clean RuAl(110) surface, W atom (bonded to 5 Cl, and to Al of the surface) of intact adsorbed WCl5, coverage 1.00 × 10¹⁴ cm⁻²; r2SCAN on r2SCAN+rVV10 geometries (remark: at best metastable, as a reacted form is lower); atoms-in-molecules (AIM) charge on W in the ground state 1.33 e; ground-state local spin moment of W 1.05 μB